First-principles data

[HSEsol] V2CGe in P63/mmc, (11-20) surface, 7.4 Å film: WF = 4.13 eV
[r2SCAN] Sr2Pt4CuAl3 in P-4m2, Li substituting for Cu, 1 in 4: lattice constant a = 4.345 Å, cell length c = 10.27 Å, avg. dopant–NN distance (4 neighbors) = 2.604 Å, volume change per atom = 0.250 %
[PBEsol] Ni2ZrGe2 in I4/mmm, (100) surface, 3.8 Å film: surface energy per unit area = 1.86 J/m^2
[r²SCAN+D3(BJ)] Mg4SnGeO8 in F-43m: ΔE_f = -2.61 eV per atom
[PBEsol] YGa3 in R-3m, (0001) surface, 9.2 Å film: surface energy per unit area = 1.17 J/m^2
[PBEsol] Ni5Pd2Fe in No. 139, (100)-oriented surface, film thickness 5.5 Å: WF = 4.97 eV
[r2SCAN] Cu2HgSnS4 in I-42m, Pb substituting for Cu, 1 in 8: lattice constant a = 5.694 Å, cell length c = 11.11 Å, avg. dopant–NN distance (4 neighbors) = 2.787 Å, volume change per atom = 5.513 %
[PBEsol] MnTi4Se8 in No. 119, neutral interstitial H atom, periodic cell with 26 atoms: DOS within ~0.4 eV of E_F = 0.535 states/eV per atom, spin polarisation in the vicinity of the Fermi level = 18.18 %, total magnetization of the cell = 10.68 Bohr magnetons, maximum site-projected spin moment = 3.964 Bohr magnetons
[HSE06] Ti2TaO6 in No. 136, (001)-oriented surface, film thickness 4.5 Å: magnetization M = 0.11 Bohr magnetons per atom
[PET-MAD-S 1.6 (machine-learned potential)] copper germanium sulphide in No. 43, P dopant on a S site (site 1 of 3), substituted fraction x = 1/12: ΔE_sub = 1.09 eV
[PBEsol] Ti8C3N5 in No. 2: DOS within ~0.4 eV of E_F = 0.334 states/eV per atom
[r2SCAN] Bi2AuZr6 in No. 157, Sc dopant on a Zr site (11-fold site), substituted fraction x = 1/18: ΔE_sub = -0.18 eV